1. VCoPdPt (space group I-4m2): r²SCAN reflectance (450 nm) 60 %, reflectance (550 nm) 62 %, reflectance (633 nm) 64 %, reflectance (650 nm) 65 %